First-principles data

harmonic transition-state theory on r²SCAN+rVV10//rev-vdW-DF2 gives CCHCHCHCC(ads) → CCHCHCHC(ads) + C(ads) on Ru(0001) (remark: the same calculation in rev-vdW-DF2 missed its lab check on barriers) a log10 of the rate constant of the forward reaction in s⁻¹ at 200 °C of 2.9, a log10 of the rate constant of the forward reaction in s⁻¹ at 300 °C of 4.7, a log10 of the rate constant of the forward reaction in s⁻¹ at 400 °C of 6.0 and a common logarithm of the rate constant of the back reaction in s⁻¹ per site, at 300 °C and unit coverages of -2.6.